Simulation summary

formula & symmetry & case & method & remark & result \\
\hline
PtMg₂Sr (001) surface & Cmcm & film thickness 12.2 Å & r2SCAN+SOC & doubtful: it includes the strain energy of another functional's geometry & specific surface energy 0.77 J m⁻² \\
Ca8PtIn2 & P-1 & Ga substituting for In, 1 in 6 & DFT (r2SCAN) & - & mean density of states in a window of roughly ±0.4 eV centred on EF 0.680 states/eV per atom \\
Hf3Sn2Se5Te5 & P1 & - & rVV10 & - & mean density of states in a window of roughly ±0.4 eV centred on EF 0.348 states/eV per atom \\
SnPtHf₆ & Pm3̄ & Au incorporated on the Pt sublattice, sublattice concentration 1/4 & DFT (r2SCAN) & - & a-axis lattice constant 5.479 Å; mean distance between the dopant and its 12 nearest neighbours 3.083 Å; lattice volume change on a per-atom basis 0.439 % \\
Mn₃Rb₂Se₄ & Ibam & neutral Mn-on-Rb antisite defect, pure-element reservoirs, 36-atom supercell & MACE-MPA-0 (machine-learned potential) & not the ground state & ΔEf 3.40 eV \\
KPtO6I & P312 & (11-20) surface, 5.2 Å film & DFT (r2SCAN) & - & electron affinity 4.84 eV \\
ZrRh3Ge2 & P63/mmc & - & MACE-MPA-0 (machine-learned potential) & - & elastic constant C44 67.38 GPa; Poisson's ratio (Voigt–Reuss–Hill average) 0.356; longitudinal acoustic velocity (polycrystalline average) 5.442 km s⁻¹; transverse wave speed cT in a polycrystalline solid 2.576 km s⁻¹; Debye temperature from elastic constants 347.1 K \\
Cu4TiTe4 & I-42m & - & optB88-vdW & - & V/N 24.3 Å³ per atom \\
La5As4Bi & I4/mmm & - & PET-OMat-S (machine-learned potential) & - & isotropic shear modulus μ (Hill approximation) 32.64 GPa; Young's modulus (Voigt–Reuss–Hill average) 82.89 GPa; elastic constant C11 100.4 GPa; elastic constant C12 56.63 GPa; elastic constant C13 21.87 GPa; elastic constant C33 138.4 GPa \\
PtKF₆ (112̄0) surface & R3̄m & film thickness 7.6 Å & SOGGA & - & WF 8.08 eV \\
ReNa₂I₆ & P3̄1m & - & DFT (PBEsol) & not the ground state & magnetic moment 0.33 μB per atom \\
Al₃B₂N₅ & R3m & neutral N vacancy (site 2 of 5), pure-element reservoirs, 40-atom supercell & DFT (r2SCAN) & - & ΔEf 4.52 eV \\